First-principles data

According to HSE06 on r2SCAN geometries, an In atom (bonded to 5 O; 3.28 Å from the defect) at an O vacancy holding two H (charge +2; as one H on metal and a hydroxyl; the missing O was bonded to 2 In and 1 Ga; nearest metals Ga at 1.7 Å, In at 2.0 Å, In at 2.3 Å, In at 3.6 Å and Zn at 4.6 Å) in amorphous InGaZnO4 of low density (4.75 g/cm³) (remark: such values missed their lab check, which had only other elements; a learned potential made the glass) has a ¹¹⁵In nuclear quadrupole coupling constant (C_Q) of -335 MHz.